First-principles data

Compound  Space group  Functional  Surface energy [J/m²]
LiInTe$_{2}$(110) surface  I$\bar{4}$2d, tetragonal  r²SCAN+rVV10  0.43